DFT results

At the rigid-ion Morse (force field) level, tetragonal O<sub>6</sub>SnSr<sub>2</sub>Ti in I4/m (-0.5% biaxial strain in the (001) plane) (remark: doubtful) shows an energy relative to the unstrained cell of 0.551 meV/atom and a mean in-plane stress, positive in tension of -1.352 GPa.